Computed values

[HSE06 on r²SCAN+rVV10 geometries] Mg/F co-substituted TiO2 (α-PbO2 type, 8 f.u., 1 Mg replacing Ti and 2 F replacing O), space group C2, fully optimized lattice, most stable atomic arrangement found (remark: not checked against measurements; the α-PbO2-type cell's phonons weren't tested): calculated band gap = 4.3 eV
[DFT-r2SCAN] amorphous indium-gallium oxide (2:1 In:Ga), In atom (bonded to 6 O; 3.03 Å from the defect) at interstitial H (charge +1; as a hydroxyl; nearest metals In at 2.4 Å, In at 2.6 Å, In at 2.7 Å, In at 2.7 Å and Ga at 2.9 Å) (remark: such values missed their lab check, which had only other elements; a learned potential made the glass): quadrupole coupling C_Q of ¹¹⁵In = -211 MHz, field-gradient asymmetry η = 0.10
[PBEsol on r²SCAN+rVV10 geometries] Ruddlesden-Popper-type Sr2TiO4 with lead substituting for 1 of the strontium atoms in 4 formula units, stress-free, space group Cm, the ideal Ruddlesden-Popper cell's axes a ≤ b (remark: not checked against measurements): mean Born effective charge of Ti along a = 7.05 e, mean Born effective charge of Ti along b = 6.95 e, mean Born effective charge of Ti along c = 5.19 e, mean Born effective charge of O along a = -3.02 e, mean Born effective charge of O along b = -2.99 e, mean Born effective charge of O along c = -2.72 e
[r²SCAN-D4//ωB97X-D3(BJ)] gaseous ZrI2, name: zirconium diiodide (remark: not checked against measurements): adiabatic ionization energy = 6.96 eV
[DFT-HSE06] monoclinic InAl7N8 (Cm), Ag dopant on an In site (Ag_In), atomically ordered alloy, each species in equilibrium with its pure elemental phase (remark: not checked against measurements): formation energy with Fermi level in mid gap = 4.34 eV, most stable charge with Fermi level in mid gap = -1 e, formation energy with Fermi level at valence band top (charge +1) = 3.82 eV, formation energy with Fermi level at valence band top (charge 0) = 4.90 eV, formation energy with Fermi level at valence band top (charge -1) = 6.61 eV, formation energy with Fermi level at valence band top (charge -2) = 9.06 eV
[DFT-r2SCAN] 4H-SiC (P6_3mc), B at an interstitial site (B_i), 4H polytype, charge +1, C3v symmetry, local vibrational mode: the highest of 2, mostly of atoms other than the defect's B, 2-fold degenerate, in a phonon gap: share of the mode's kinetic energy (on a C 1.74 Å from the defect's B, the highest in share of 3 such) = 0.24, share of the mode's kinetic energy (on a C 1.74 Å from the defect's B, the 2nd highest in share of 3 such) = 0.22, share of the mode's kinetic energy (on a C 1.74 Å from the defect's B, the 3rd highest in share of 3 such) = 0.22, share of the mode's kinetic energy (on a Si 2.26 Å from the defect's B, the higher in share of 2 such) = 0.05, share of the mode's kinetic energy (on a Si 2.26 Å from the defect's B, the lower in share of 2 such) = 0.04, share of the mode's kinetic energy (on a Si 2.27 Å from the defect's B) = 0.04
[transition-state theory on r²SCAN+rVV10] clean Mo(110), MoCl5 adsorbed on a full inhibitor layer of pivalic acid (bound by tBuCOOH → C5H9O* + O* + ½ H2; 2.6 per nm²), surface cell area 1.54 nm², p = 10 Pa (remark: not checked against measurements; it binds more strongly between the inhibitors; the adsorbed precursor is ionized, so this holds only at about one per cell; with estimated vibrations): log10 of the equilibrium fractional coverage by the intact molecule, ignoring reactions (400 °C) = -5.3
[ωB97X-D3(BJ)] gaseous SnI⁻, triplet, anion of: tin monoiodide: Sn-I distance = 2.827 Å
[r²SCAN-D4//PBE0-D3(BJ)] gas-phase reaction SiCl3I → SiCl3 + I: reaction enthalpy at 298 K = 283.6 kJ/mol
[RPBE//r²SCAN+rVV10] Si(001)-(2×1), bare except at the reaction site, reaction BH* → B* + H* (decomposition of an adsorbed fragment; the group's H moves to a surface Si atom that is two bonds from its site) bridging the two atoms of one dimer (Si and Si), A = 2.36 nm² per surface cell (remark: not checked against measurements): reaction energy = 0.70 eV
[PBEsol + dilute-defect thermodynamics] orthorhombic NiSi (Pnma), Si-on-Ni antisite defect (Si_Ni) (remark: not checked against measurements): effective (Arrhenius) formation energy at 300 °C (stoichiometric crystal) = 2.40 eV, effective (Arrhenius) formation energy at 300 °C (0.2 at.% excess Ni) = 4.13 eV, effective (Arrhenius) formation energy at 300 °C (0.2 at.% excess Si) = -0.04 eV
[LDA + Landauer transport] C11b MoSi2 bicrystal with Mn-for-Mo substitution at its (112)[1-10] symmetric tilt boundary, 4.89 solute atoms/nm² (remark: the same calculation in r2SCAN missed its lab check on pure metals' clean boundaries; the functionals differ widely on the added resistance; what a magnetic solute adds depends strongly on the functional; the functionals differ on the solute's moment; may not be converged; sensitive to the cell, as the crystal has few channels; its magnetic state is unsure): specific resistance of one spin channel alone (spin up) = 53.5 fΩ m², specific resistance of one spin channel alone (spin down) = 53.5 fΩ m²
[DFT-PBEsol] Ti (P63/mmc), Os on Ti's site at the prismatic ⟨a⟩ edge dislocation, Burgers vector 1/3⟨11-20⟩, line along [0001], glide plane (1-100), one defect per 9.2 Å of line (remark: the same calculation in r2SCAN missed its lab check in other metals): binding energy to the dislocation (positive if they attract) = 1.04 eV
[transition-state theory on rev-vdW-DF2//r²SCAN+rVV10] amorphous SiO2 with 4.1 OH per nm², bis(ethylcyclopentadienyl)ruthenium adsorbed on a full inhibitor layer of 2,2,6,6-tetramethyl-3,5-heptanedione (enol) (bound by Hthd + OH* → C11H19O2* + H2O; 1.4 per nm²), 1.45 nm² cell (remark: not checked against measurements; one patch of a glass that a learned potential made; the reference layer relaxed to a lower form; the slab has a lower form; with estimated vibrations): Arrhenius activation energy of molecular desorption (250 °C) = 0.64 eV, log10 of the rate constant of molecular desorption in s⁻¹ (150 °C) = 10.6, log10 of the rate constant of molecular desorption in s⁻¹ (250 °C) = 12.1, log10 of the rate constant of molecular desorption in s⁻¹ (350 °C) = 13.0
[r²SCAN+rVV10//rev-vdW-DF2] MoO(NH)(OH)Cl* → MoO(NH)Cl* + OH* on the Mo/N-terminated β-Mo2N(001) surface (remark: this method puts whole depositions too far uphill): reaction energy (each species adsorbed separately) = 0.99 eV
[DD-RSH-CAM] monoclinic HfZrO4 (P2_1), S dopant on an O site (S_O), ordered alloy, substitution at a 2a site surrounded by 2 zirconium, 1 hafnium and 1 oxygen atoms, on average 2.21 Å away (remark: a charge may not be stable): transition level above valence band (+4/+2) = 2.06 eV, transition level below conduction band (+4/+2) = 4.68 eV, transition level above valence band (+2/0) = 2.64 eV, transition level below conduction band (+2/0) = 4.10 eV, transition level above valence band (0/-1) = 6.04 eV, transition level below conduction band (0/-1) = 0.70 eV
[r²SCAN ΔSCF on HSE06 geometries] non-crystalline Al2O3 layer over a non-crystalline SiO2 underlayer, Si atom (bonded to 4 O at 1.61 to 1.65 Å; 6.4 Å into the amorphous SiO2 from the interface) in a stack (remark: atoms' shifts narrowly missed their lab check; one small model of the interface; the frozen core made Si's shifts 12% too large in test molecules): core-level Si 2p binding-energy shift (relative to the mean line inside the amorphous SiO2) = 0.21 eV
[transition-state theory on r²SCAN+rVV10] clean W(110), tetrakis(dimethylamido)hafnium adsorbed on a full inhibitor layer of iodoethane (bound by EtI → C2H4* + I* + ½ H2; 2.7 per nm²), less one molecule per cell,, surface cell area 1.48 nm², p = 10 Pa (remark: not checked against measurements; the reference layer relaxed to a lower form; with estimated vibrations): log10 of the equilibrium fractional coverage by the intact molecule, ignoring reactions (250 °C) = -5.9
[PW6B95-D3(BJ)//ωB97X-D3(BJ)] reactant complex of the gas-phase oxidative addition Ru(C2H5)Cp(CO) + SiH2Cl2 → Ru(SiH2Cl)(C2H5)CpCl(CO), in the singlet electronic state (remark: not checked against measurements): enthalpy at 298 K relative to the separated reactants = -107.4 kJ/mol
[r²SCAN+rVV10//rev-vdW-DF2] reaction Rh(acac)2* → Rh(acac)* + acac* on Si-terminated MnP-type RhSi(011) (axes b < a < c), acac: acetylacetonate (remark: the same calculation in rev-vdW-DF2 missed its lab check): activation barrier from the adsorbed reactant = 0.58 eV
[HSE06-D3(BJ)//r²SCAN+rVV10] uncovered Si0.25Ge0.75(001) growth surface with 2×1 surface symmetry, reaction Si2H6(g) → Si2H5* + H* (dissociative adsorption) at the two atoms of one dimer (bare Si and bare Si), A = 2.51 nm² per surface cell (remark: not checked against measurements; one random arrangement of the alloy): adsorption energy before reaction (negative if bound) = -0.69 eV, reaction energy (from the separated reactants to the product) = -2.63 eV
[HSE06 on r²SCAN geometries] InGaZnO4 in the amorphous phase, O atom (bonded to 2 In and 1 Ga at 1.84 to 2.20 Å), defect-free, melt-quenched sample 5 (remark: such values missed their lab check; a learned potential made the glass): quadrupole coupling C_Q of ¹⁷O = 4.46 MHz
[r²SCAN+rVV10//rev-vdW-DF2] CH3C(CH)(CH3)NH2 on Rh(111) (remark: the same calculation in rev-vdW-DF2 missed its lab check; the slab's lower magnetic state isn't used): formation energy (against CH4(g), NH3(g) and H2(g)) = 2.08 eV
[scalar-relativistic MP2] isolated O⁰–Tl⁰ atom pair, lowest electronic state found, relative to the separated-atom limit (remark: not checked against measurements): interaction energy (0.2 Å apart) = 10151.7 eV, interaction energy (0.25 Å apart) = 6310.4 eV, interaction energy (0.3 Å apart) = 4080.2 eV, interaction energy (0.35 Å apart) = 2746.4 eV, interaction energy (0.4 Å apart) = 1923.2 eV, interaction energy (0.45 Å apart) = 1386.0 eV
[DFT-r2SCAN] MgAl2O4 spinel (Fd-3m), As at an interstitial site (As_i) (remark: the spin is unsure; a lower state may be missing): local moment on the As atom (charge +2, in its PAW sphere) = 0.38 μB, local moment on the As atom (charge 0, in its PAW sphere) = 0.37 μB
[r²SCAN-D4//ωB97X-D3(BJ)] gas-phase dissociation Ir(acac)(cod) → Ir(acac) + cod, acac: acetylacetonato, cod: 1,5-cyclooctadiene (remark: not checked against measurements): bond dissociation energy at 0 K = 5.26 eV
[RPBE//r²SCAN+rVV10] MgO (100) surface, no adsorbates, reaction Mg* + CH3SH(g) → Mg(SCH3)* + H* (on O) at a top Mg atom (originally bonded to 5 O), surface area of 1.41 nm² per cell (remark: not checked against measurements): reaction energy of the ligand's uptake = 0.17 eV
[a collision-limit estimate on r²SCAN-D4//PBE0-D3(BJ) with Lindemann falloff] gas-phase reaction NO → N + O (remark: not checked against measurements): log10 of an upper bound on the rate constant in s⁻¹ (300 °C, in 100 Pa of N2) = -49.8
[DFT-r2SCAN] interstitial F at the coincidence interface of Si-terminated CoSi2(111) with Ru(0001), one solute atom per 0.86 nm², matched at 7:13 surface cells, rotated by 5.2°, Ru strained by 2% and 2% (remark: not checked against measurements; an idealized interface, with no sites tried inside the Ru; the conductor would break within itself first): free-surface segregation energy from an interstitial site in bulk CoSi2 (negative if bound) (solute on the Ru fracture surface) = -3.79 eV
[ωB97X-D3(BJ)] gaseous WI⁻, quintet, anion of: tungsten monoiodide (remark: a ground state's spin is unsure): zero-point energy = 0.010 eV, harmonic wavenumber = 168 cm-1
[r²SCAN-D4/SMD//B3LYP-D4] SiH2(SiH3)-H + HF (Si-H cleavage in water, Si cluster model), extra explicit H2O: 3, etchant: 1 mol/L, pathway: direct, no adduct (remark: this method missed its lab check): Gibbs energy of the reactant complex relative to the separated reactants (25 °C) = 27.4 kJ/mol, Gibbs energy of the transition state relative to the separated reactants (Si-F forms, Si-H breaks and 4 H transfers, 25 °C) = 76.4 kJ/mol, Gibbs energy of the product complex relative to the separated reactants (25 °C) = -33.5 kJ/mol
[PBE0-D3(BJ)//ωB97X-D3(BJ)] gas-phase dissociation HfCl4(PMe3) → HfCl3(PMe3) + Cl (remark: not checked against measurements): bond dissociation energy at 0 K = 5.02 eV